With r²SCAN, we obtain for an O atom (bonded to 3 Ga; to 2 Ga and 1 Zn without the defect; 2.01 Å from the defect) at an O vacancy (charge +2; the missing O was bonded to 1 Ga and 2 Zn; nearest metals Ga at 2.0 Å, Ga at 3.0 Å, Zn at 3.0 Å, Zn at 3.0 Å and Ga at 3.1 Å) in amorphous InGaZnO<sub>4</sub> quenched at 270 K/ps (remark: such values missed their lab check; a learned potential made the glass; includes a lasting rearrangement of the glass) a C_Q(¹⁷O) of 5.92 MHz and an EFG asymmetry parameter η of 0.22.